Calculated properties

crystal & system & functional & remark & result \\
\hline
wurtzite AlN with Ga on 4.17% of the cation sites and Gd on 4.17% of the cation sites & stress-free, one quasi-random Al44Ga2Gd2N48 cell, single domain & r2SCAN & the same calculation in r2SCAN+rVV10 missed its lab check & piezoelectric coefficient d$_{33}$ 5.4 pm/V; piezoelectric coefficient d$_{31}$ -2.3 pm/V; piezoelectric coefficient d$_{15}$ -3.0 pm/V; piezoelectric strain coefficient d33,f of a laterally clamped film, along c 4.03 pm/V \\
wurtzite AlN alloyed with Ca and Sn at 25% and 25% of the cation sites, respectively & zero stress, one Al$_{24}$Ca$_{12}$Sn$_{12}$N$_{48}$ special quasirandom structure (SQS), single-domain & PBEsol & the same calculation in r2SCAN+rVV10 missed its lab check; the gap is narrow, which makes responses unsure & piezoelectric coefficient d$_{33}$ 13.4 pm/V; piezoelectric coefficient d$_{31}$ -5.8 pm/V; piezoelectric coefficient d$_{15}$ -6.3 pm/V; piezoelectric strain coefficient d33,f of a laterally clamped film, along c 7.92 pm/V \\
cation-codoped polar orthorhombic HfO$_{2}$ containing Ba (6.25% of cation sites) and Ta (12.5% of cation sites) & zero external stress, one Hf$_{26}$Ta$_{4}$Ba$_{2}$O$_{64}$ SQS supercell, one domain, index 1 for the long axis and 3 for the polar axis, pointing along P relative to fluorite & LDA & not checked against measurements & piezoelectric coefficient d$_{33}$ -2.0 pm/V; piezoelectric coefficient d$_{31}$ -2.4 pm/V; piezoelectric coefficient d$_{32}$ -3.2 pm/V; piezoelectric coefficient d$_{15}$ -2.5 pm/V; piezoelectric coefficient d$_{24}$ 6.7 pm/V; piezoelectric strain coefficient d33,f of a laterally clamped film, along c -4.02 pm/V \\
wurtzite GaN alloyed with Sr and Ge at 4.17% and 4.17% of the cation sites, respectively & zero stress, one Ga$_{44}$Sr$_{2}$Ge$_{2}$N$_{48}$ special quasirandom structure (SQS), single-domain & r2SCAN+rVV10 & this method missed its lab check & piezoelectric coefficient d$_{33}$ 2.9 pm/V; piezoelectric coefficient d$_{31}$ -1.5 pm/V; piezoelectric coefficient d$_{15}$ -3.8 pm/V; piezoelectric strain coefficient d33,f of a laterally clamped film, along c 2.10 pm/V \\
cation-codoped polar orthorhombic ZrO$_{2}$ containing Ba (3.12% of cation sites) and Mo (3.12% of cation sites) & zero external stress, one Zr$_{30}$BaMoO$_{64}$ SQS supercell, one domain, index 1 for the long axis and 3 for the polar axis, pointing along P relative to fluorite & LDA & not checked against measurements; uncertain, as one strain is very soft & piezoelectric coefficient d$_{33}$ -4.8 pm/V; piezoelectric coefficient d$_{31}$ -3.3 pm/V; piezoelectric coefficient d$_{32}$ -1.8 pm/V; piezoelectric coefficient d$_{15}$ -2.4 pm/V; piezoelectric coefficient d$_{24}$ 11.4 pm/V \\
cation-codoped polar orthorhombic Hf$_{0.5}$Zr$_{0.5}$O$_{2}$ containing La (12.5% of cation sites) and Mo (6.25% of cation sites) & zero external stress, one Hf$_{13}$Zr$_{13}$La$_{4}$Mo$_{2}$O$_{64}$ SQS supercell, one domain, index 1 for the long axis and 3 for the polar axis, pointing along P relative to fluorite & LDA & not checked against measurements; uncertain, as one strain is very soft & piezoelectric coefficient d$_{33}$ -6.9 pm/V; piezoelectric coefficient d$_{31}$ 0.8 pm/V; piezoelectric coefficient d$_{32}$ 2.5 pm/V; piezoelectric coefficient d$_{15}$ 1.5 pm/V; piezoelectric coefficient d$_{24}$ 23.4 pm/V \\
wurtzite GaN alloyed with Li and Ti at 8.33% and 16.7% of the cation sites, respectively & zero stress, one Ga$_{36}$Ti$_{8}$Li$_{4}$N$_{48}$ special quasirandom structure (SQS), single-domain & HSE06 & the same calculation in r2SCAN+rVV10 missed its lab check & piezoelectric coefficient d$_{33}$ 4.4 pm/V; piezoelectric coefficient d$_{31}$ -1.7 pm/V; piezoelectric coefficient d$_{15}$ -2.1 pm/V; piezoelectric strain coefficient d33,f of a laterally clamped film, along c 3.23 pm/V \\
wurtzite ZnO with Al on 4.17% of the cation sites and compensating vacancies on 2.08% of the cation sites & stress-free, one quasi-random Zn45Al2O48 cell, single domain & HSE06 & the same calculation in r2SCAN+rVV10 missed its lab check & piezoelectric coefficient d$_{33}$ 10.2 pm/V; piezoelectric coefficient d$_{31}$ -4.8 pm/V; piezoelectric coefficient d$_{15}$ -10.1 pm/V; piezoelectric strain coefficient d33,f of a laterally clamped film, along c 5.70 pm/V \\
polar orthorhombic (Pca21) Hf0.5Zr0.5O2 with Y on 6.25% of the cation sites and H on 3.12% of the anion sites & stress-free, one quasi-random Hf15Zr15Y2O62H2 cell, single domain, axis 1 the long one and 3 along the polarization as counted from fluorite & r2SCAN+rVV10 & not checked against measurements & piezoelectric coefficient d$_{33}$ -2.4 pm/V; piezoelectric coefficient d$_{31}$ -2.0 pm/V; piezoelectric coefficient d$_{32}$ -2.5 pm/V; piezoelectric coefficient d$_{15}$ -2.1 pm/V; piezoelectric coefficient d$_{24}$ 7.2 pm/V; piezoelectric strain coefficient d33,f of a laterally clamped film, along c -3.83 pm/V \\
cation-codoped polar orthorhombic HfO$_{2}$ containing Ca (6.25% of cation sites) and Ta (12.5% of cation sites) & zero external stress, one Hf$_{26}$Ta$_{4}$Ca$_{2}$O$_{64}$ SQS supercell, one domain, index 1 for the long axis and 3 for the polar axis, pointing along P relative to fluorite & r2SCAN & not checked against measurements; the atoms moved further after the cell was relaxed, which leaves some stress & piezoelectric coefficient d$_{33}$ -2.2 pm/V; piezoelectric coefficient d$_{31}$ -5.1 pm/V; piezoelectric coefficient d$_{32}$ -1.5 pm/V; piezoelectric coefficient d$_{15}$ -2.9 pm/V; piezoelectric coefficient d$_{24}$ 8.9 pm/V; piezoelectric strain coefficient d33,f of a laterally clamped film, along c -4.09 pm/V \\
polar orthorhombic (Pca21) HfO2 with Se on 1.56% of the anion sites & stress-free, Hf32O63Se cell, single domain, axis 1 the long one and 3 along the polarization as counted from fluorite & PBEsol & not checked against measurements & piezoelectric coefficient d$_{33}$ -2.2 pm/V; piezoelectric coefficient d$_{31}$ -2.6 pm/V; piezoelectric coefficient d$_{32}$ -2.0 pm/V; piezoelectric coefficient d$_{15}$ -2.7 pm/V; piezoelectric coefficient d$_{24}$ 8.3 pm/V; piezoelectric strain coefficient d33,f of a laterally clamped film, along c -3.70 pm/V \\
Hf$_{0.75}$Zr$_{0.25}$O$_{2}$:Si (Pca2₁, Si on 6.25% of cation sites) & zero external stress, one Hf$_{23}$Zr$_{7}$Si$_{2}$O$_{64}$ SQS supercell, one domain, index 1 for the long axis and 3 for the polar axis, pointing along P relative to fluorite & r2SCAN+rVV10 & not checked against measurements; uncertain, as one strain is very soft & piezoelectric coefficient d$_{33}$ -3.8 pm/V; piezoelectric coefficient d$_{31}$ -7.1 pm/V; piezoelectric coefficient d$_{32}$ -0.6 pm/V; piezoelectric coefficient d$_{15}$ -12.5 pm/V; piezoelectric coefficient d$_{24}$ 9.0 pm/V \\
ZrO$_{2}$:S in the polar Pca21 orthorhombic phase, 1.56% anion-site substitution & mechanically free, Zr$_{32}$O$_{63}$S cell, monodomain, long axis as 1, polarization as 3, sign of P taken from the fluorite reference & LDA & not checked against measurements & piezoelectric coefficient d$_{33}$ -3.8 pm/V; piezoelectric coefficient d$_{31}$ -0.6 pm/V; piezoelectric coefficient d$_{32}$ -2.9 pm/V; piezoelectric coefficient d$_{15}$ -2.1 pm/V; piezoelectric coefficient d$_{24}$ 9.2 pm/V; piezoelectric strain coefficient d33,f of a laterally clamped film, along c -5.08 pm/V \\
cation-codoped polar orthorhombic HfO$_{2}$ containing Mg (6.25% of cation sites) and Nb (12.5% of cation sites) & zero external stress, one Hf$_{26}$Nb$_{4}$Mg$_{2}$O$_{64}$ SQS supercell, one domain, index 1 for the long axis and 3 for the polar axis, pointing along P relative to fluorite & HSE06 & not checked against measurements & piezoelectric coefficient d$_{33}$ -1.7 pm/V; piezoelectric coefficient d$_{31}$ -8.4 pm/V; piezoelectric coefficient d$_{32}$ -1.4 pm/V; piezoelectric coefficient d$_{15}$ -5.7 pm/V; piezoelectric coefficient d$_{24}$ 6.2 pm/V; piezoelectric strain coefficient d33,f of a laterally clamped film, along c -3.79 pm/V \\
cation-codoped polar orthorhombic Hf$_{0.5}$Zr$_{0.5}$O$_{2}$ containing Ga (3.12% of cation sites) and P (3.12% of cation sites) & zero external stress, one Hf$_{15}$Zr$_{15}$GaPO$_{64}$ SQS supercell, one domain, index 1 for the long axis and 3 for the polar axis, pointing along P relative to fluorite & r2SCAN+rVV10 & not checked against measurements & piezoelectric coefficient d$_{33}$ -1.8 pm/V; piezoelectric coefficient d$_{31}$ -4.7 pm/V; piezoelectric coefficient d$_{32}$ -2.9 pm/V; piezoelectric coefficient d$_{15}$ -3.4 pm/V; piezoelectric coefficient d$_{24}$ 8.8 pm/V; piezoelectric strain coefficient d33,f of a laterally clamped film, along c -4.18 pm/V \\
Ca-substituted polar orthorhombic HfO$_{2}$ with Ca on 3.12% of cation sites, having compensating vacancies on 1.56% and uncompensated vacancies on 3.12% of its O sites & zero external stress, one Hf$_{31}$CaO$_{61}$ SQS supercell, one domain, index 1 for the long axis and 3 for the polar axis, pointing along P relative to fluorite & HSE06 & not checked against measurements & piezoelectric coefficient d$_{33}$ -2.0 pm/V; piezoelectric coefficient d$_{31}$ -3.1 pm/V; piezoelectric coefficient d$_{32}$ -1.5 pm/V; piezoelectric coefficient d$_{15}$ -3.3 pm/V; piezoelectric coefficient d$_{24}$ 5.3 pm/V; piezoelectric strain coefficient d33,f of a laterally clamped film, along c -3.36 pm/V \\
ZrO$_{2}$ (polar orthorhombic, No. 29) doped with Y on 3.12% of cation sites and H on 1.56% of anion sites & zero external stress, one Zr$_{31}$YO$_{63}$H SQS supercell, one domain, index 1 for the long axis and 3 for the polar axis, pointing along P relative to fluorite & HSE06 & not checked against measurements & piezoelectric coefficient d$_{33}$ -1.5 pm/V; piezoelectric coefficient d$_{31}$ -4.0 pm/V; piezoelectric coefficient d$_{32}$ -2.5 pm/V; piezoelectric coefficient d$_{15}$ -3.7 pm/V; piezoelectric coefficient d$_{24}$ 7.1 pm/V; piezoelectric strain coefficient d33,f of a laterally clamped film, along c -3.40 pm/V \\